Computed values

With perturbation theory (r2SCAN), we obtain for AgAsCuP₃ (space group P2₁/c, No. 14) (temperature: 600, bands: hse06, carriers: holes, doping: 19) an electronic permittivity, as AMSET was given it of 15.7.

With perturbation theory (r2SCAN), we obtain for Au₃Cu₃Ta₂Te₈ (space group R3m, No. 160) (temperature: 600, bands: hse06, carriers: holes, doping: 19) an electronic permittivity, as AMSET was given it of 9.4.

With perturbation theory (r2SCAN), we obtain for AlGaRb₂Sn₄ (space group P2₁, No. 4) an electronic permittivity, as AMSET was given it of 19.6.

With perturbation theory (r2SCAN), we obtain for ordered Sn₀.₄Ge₀.₆Te (space group R3m, No. 160) (temperature: 600, bands: hse06, carriers: electrons, doping: 19) an electronic permittivity, as AMSET was given it of 40.6.

With perturbation theory (r2SCAN), we obtain for marcasite-type OsTe₂ (temperature: 300, bands: hse06, carriers: electrons, doping: 19) an electronic permittivity, as AMSET was given it of 16.3.

With perturbation theory (r2SCAN), we obtain for Rb4ZnGa12Sb4P6 (space group I-43m) (temperature: 600, bands: hse06, carriers: electrons, doping: 19) an electronic permittivity, as AMSET was given it of 12.8.

Calculations on Hg3ZnS4 (space group P3121) with perturbation theory (r2SCAN) yield an electronic permittivity, as AMSET was given it of 8.5.

Calculations on GeSbS (space group Pnna) (temperature: 600, bands: hse06, carriers: electrons, doping: 19) with perturbation theory (r2SCAN) yield an electronic permittivity, as AMSET was given it of 8.4.

With perturbation theory (r2SCAN), we obtain for AgSe (space group Pa-3, No. 205) (temperature: 300, bands: hse06, carriers: holes, doping: 19) an electronic permittivity, as AMSET was given it of 8.9.

Calculations on ordered GeSe₀.₇₅S₀.₂₅ (space group R3m, No. 160) (temperature: 600, bands: hse06, carriers: holes, doping: 19) with perturbation theory (r2SCAN) yield an electronic permittivity, as AMSET was given it of 15.4.

With perturbation theory (r2SCAN), we obtain for FeGa₂In (space group P2₁/c, No. 14) (temperature: 300, bands: hse06, carriers: holes, doping: 19) an electronic permittivity, as AMSET was given it of 24.7.

With perturbation theory (r2SCAN), we obtain for Hg3Zn4Se7 (space group P63) (temperature: 900, bands: hse06, carriers: electrons, doping: 19) an electronic permittivity, as AMSET was given it of 8.2.

Calculations on HgTe₃ (space group C2, No. 5) (temperature: 300, bands: hse06, carriers: electrons, doping: 19) with perturbation theory (r2SCAN) yield an electronic permittivity, as AMSET was given it of 26.5.

With perturbation theory (r2SCAN), we obtain for BaCu2O4 (space group Cmmm) (temperature: 900, bands: hse06, carriers: electrons, doping: 19) an electronic permittivity, as AMSET was given it of 4.7.

Calculations on TlCuZrSe3 (space group Cmcm) (temperature: 600, bands: hse06, carriers: electrons, doping: 19) with perturbation theory (r2SCAN) yield an electronic permittivity, as AMSET was given it of 11.9.

With perturbation theory (r2SCAN), we obtain for AsAu₄Ba₈P₃ (space group Pm-3m, No. 221) (temperature: 600, bands: hse06, carriers: holes, doping: 19) an electronic permittivity, as AMSET was given it of 15.1.

With perturbation theory (r2SCAN), we obtain for PbGa4Ge3Sb4O24 (space group Pmm2) (temperature: 300, bands: hse06, carriers: electrons, doping: 19) an electronic permittivity, as AMSET was given it of 4.3.

With perturbation theory (r2SCAN), we obtain for Cu4CdZnO8 (space group P2/c) an electronic permittivity, as AMSET was given it of 10.2.

Calculations on PbSnS2 (space group Pmc21) (temperature: 600, bands: hse06, carriers: electrons, doping: 19) with perturbation theory (r2SCAN) yield an electronic permittivity, as AMSET was given it of 11.9.

Calculations on AgB₂CuSe₄ (space group I-4, No. 82) (temperature: 900, bands: hse06, carriers: holes, doping: 19) with perturbation theory (r2SCAN) yield an electronic permittivity, as AMSET was given it of 8.5.

Calculations on Al₂AuCuTe₄ (space group I-4, No. 82) (temperature: 300, bands: hse06, carriers: electrons, doping: 19) with perturbation theory (r2SCAN) yield an electronic permittivity, as AMSET was given it of 9.4.

Calculations on STe₈ (space group C2, No. 5) (temperature: 300, bands: hse06, carriers: holes, doping: 19) with perturbation theory (r2SCAN) yield an electronic permittivity, as AMSET was given it of 25.9.

Calculations on As₄CsIn (space group C2, No. 5) (temperature: 600, bands: hse06, carriers: electrons, doping: 19) with perturbation theory (r2SCAN) yield an electronic permittivity, as AMSET was given it of 8.0.

With perturbation theory (r2SCAN), we obtain for CoPaPb (space group F-43m, No. 216) (temperature: 900, bands: hse06, carriers: holes, doping: 19) an electronic permittivity, as AMSET was given it of 29.9.